{"formula": "K₃Na₂BiF₉", "sg": "No. 164", "xc": "r2SCAN", "magnetic moment per atom [μB per atom]": 0.00}
{"formula": "tetragonal Hf₃Te₂(001) on top of cubic Cu₃VSe₄(100)", "xc": "r²SCAN+rVV10", "remark": "this method failed a lab check: work of separation", "separation work [J m⁻²]": 0.35}